Computed values

compound  case  functional  shortest distance from the molecule's H to the surface's Cu [Å]  net Bader charge of the adsorbed molecule [e]
clean (111) surface of copper  H2O adsorbed on a full inhibitor layer of butyl(dimethylamino)dimethylsilane (bound by SiMe2(nBu)(NMe2) → SiC8H20N* + ½ H2; 1.3 per nm²), 1.48 nm² periodic slab model  r2SCAN+rVV10  2.69  -0.06